[r2SCAN+rVV10] BaYAgSe3 (space group Cmcm, #63): formation energy = -1.82 eV/atom
[Boltzmann equation in r2SCAN+rVV10] In2GeTe (space group I-42d, #122): share of the lattice thermal conductivity that is tunnelling between modes at 300 K by the Boltzmann equation in r2SCAN = 1.86 %, ratio of the best direction's lattice thermal conductivity to the worst's at 300 K by the Boltzmann equation in r2SCAN = 1.15, lattice thermal conductivity in its worst direction at 300 K by the Boltzmann equation in r2SCAN = 4.90 W/(m K), mean width of the phonons, as a share of their frequency, at 300 K by the Boltzmann equation in r2SCAN = 1.04 %, mean lattice thermal conductivity at 300 K by the Boltzmann equation in r2SCAN = 5.39 W/(m K)